MS1 predicts that calcium scandium oxide (space group Fd-3m) has an average electron effective mass of 0.91 m_0.

rev-vdW-DF2 gives InAl4As4Sb (space group R3m) an average electron effective mass of 0.07 m_0.

HSE03 predicts that SrFe2S4 (space group I4/m) (remark: doubtful) has an average electron effective mass of 1.17 m_0.

DFT (PBEsol) gives Cs2SnHgCl6 (space group R-3) (remark: doubtful) an average electron effective mass of 0.23 m_0.